DFT results

1. tetragonal Ba2CuAu3As4 (P-4m2): DFT (r2SCAN) V/N 22.6 A^3/atom
2. orthorhombic KBi3O4Br2 (Amm2): DFT (r2SCAN) V/N 20.8 A^3/atom
3. orthorhombic Ca7Pt2Au2 (Imm2): DFT (r2SCAN) V/N 27.1 A^3/atom
4. C11H17ClO3Pd (P-1): r2SCAN+rVV10 V/N 9.4 A^3/atom
5. monoclinic Li3PaU2S6 (C2/m): DFT (r2SCAN) V/N 20.7 A^3/atom
6. cubic Nb3Cr3N (Fd-3m): DFT (r2SCAN) V/N 13.4 A^3/atom
7. tetragonal BaPdPtGe2 (I-4m2): DFT (r2SCAN) V/N 22.4 A^3/atom
8. monoclinic KCrO3(IO3) (P2_1/c): r2SCAN+rVV10 V/N 15.3 A^3/atom
9. tetragonal Pd14AlSn (P4/mmm): DFT (r2SCAN) V/N 15.1 A^3/atom
10. NaLiGa2Si4O12 (C2): DFT (r2SCAN) V/N 10.3 A^3/atom
11. tetragonal Sr5Ga2As (I4/mcm): DFT (r2SCAN) V/N 33.1 A^3/atom
12. orthorhombic Ca2Pd (Pnma): DFT (r2SCAN) V/N 27.1 A^3/atom
13. tetragonal K2(O2)Cl (I4/mmm): DFT (r2SCAN) V/N 20.4 A^3/atom
14. tetragonal KEuCu2F8 (I422): r2SCAN+U V/N 13.9 A^3/atom
15. monoclinic ordered Mg3In0.5Ga0.5 (C2/m): DFT (r2SCAN) V/N 21.3 A^3/atom
16. monoclinic Ca3Ni4Ge2 (C2/m): DFT (r2SCAN) V/N 18.2 A^3/atom